With HSE06-D3(BJ)//r2SCAN+rVV10, we obtain for the reaction O-SiH2I* + NH2 → O-SiHI* + NH3 (hydrogen abstraction by a radical; following O-H* + SiH2I2 → O-SiH2I* + HI; the grafted Si is bonded to one O of the surface) on hydroxylated α-cristobalite SiO₂(101) (single silanols, 4.9 OH/nm²) (1.63 nm² surface cell) (remark: not checked against measurements; depends by tenths of an eV on whether the radical is hydrogen-bonded; depends on whether the radical takes a hydrogen bond) a forward barrier from the adsorbed state of 0.11 eV, a saddle-point energy relative to the reactant asymptote of -0.48 eV, a transition-state energy relative to the adsorbed products of 1.16 eV and a maximum rise in energy from any state to a later one on the full reaction and desorption profile of 0.67 eV.
With r2SCAN+rVV10, we obtain for the etch step (*Ge)2Si(OH)2 + H2O(g) → (*Ge)Si(OH)3 + *GeH (H2O breaking the Si-Ge back bond; once the site has reacted with 1 H2O) on Si₀.₅Ge₀.₅(100)(2×1) with two H per dimer (one on each atom) (central Si with r(Si–O) = 1.64, 1.65 Å and r(Si–Ge) = 2.38, 2.39 Å before reaction, scissile bond 2.38 Å, A_cell = 1.22 nm²) (remark: this method missed its lab check on barriers; one random arrangement of the alloy) a forward barrier from the adsorbed state of 1.11 eV, a saddle-point energy relative to the separated-reactant asymptote of 0.60 eV and a reverse barrier of 1.37 eV.